Compound & Symmetry & System & Functional & Result \\
\hline
zinc vanadium oxide (Zn4V2O9) & P2_1, No. 4 & - & r²SCAN+U & theoretical least direct gap 2.76 eV \\
barium hafnium oxide (Ba2HfO4) & I4/mmm, No. 139 & - & HSE & net magnetic moment 0.00 μB/atom \\
tungsten nitride (W5N6) & P6_3/mcm, No. 193 & (11-20) surface & r²SCAN & work function 5.11 eV \\
barium tin oxide (BaSn2O3) & C2/c, No. 15 & - & r²SCAN+rVV10 & theoretical least direct gap 1.72 eV \\
magnesium zinc telluride (Mg2ZnTe3) & Cc, No. 9 & (010) surface & r²SCAN+rVV10 & surface energy 0.44 J/m2 \\
orthorhombic LuAP(001) surface & - & - & r²SCAN & surface energy 1.88 J/m2 \\
ottemannite tin sesquisulfide & Pnma, No. 62 & temperature: 600, carriers: electrons, doping: 19 & phonons at Γ and the response to a field (r²SCAN+rVV10) & static permittivity, as AMSET was given it 19.0; polar phonon's effective energy 25 meV \\
gadolinium chromium fluoride (GdCrF6) & R-3, No. 148 & - & r²SCAN+U & bulk modulus 11 GPa \\